Simulation summary

near-interface N_O in an a-Al2O3/a-InGaZnO4 stack, 2.5 Å into the amorphous InGaZnO4 from interface 1 / HSE06 (remark: one site in one model; the glass itself may hold the carrier; a nearby site is lower; a lower state of another sort isn't counted; includes a wider rearrangement of the stack; its depth differs with its charge; this method missed its lab check) / +3/+2 trap level above the valence band edge of amorphous InGaZnO4: 1.69 eV
V_Ga + 2H complex near the amorphous SiO2/amorphous InGaZnO4 interface, 2.6 Å into the amorphous InGaZnO4 from interface 1 / TASK (remark: one site in one model; the glass itself may hold the carrier; includes a wider rearrangement of the stack; the same calculation in HSE06 missed its lab check) / +1/-1 trap level above the valence band edge of amorphous InGaZnO4: 0.31 eV